{"formula": "AlI adsorbate on the RhAl(110) slab with mixed Al–Rh termination and a pre-existing P adlayer of 7.9 atoms/nm²", "case": "simulation cell of 1.01 nm² in the surface plane", "xc": "rev-vdW-DF2", "remark": "the surface itself rearranges; the layer rearranges into a lower form than its reference; the search may have missed a lower arrangement of the layer", "d(Al_ads–P_surf), shortest [Å]": 2.41, "d(Al_ads–Rh_surf), shortest [Å]": 2.59, "shortest Al(adsorbate)–Al(surface) bond length [Å]": 2.86, "d_Al–I of the adsorbed species [Å]": 2.53}